gaseous B2Cl4⁻, doublet, anion of: diboron tetrachloride; ωB97X-D3(BJ); B-Cl bond length: 1.811 Å; B-B distance: 1.604 Å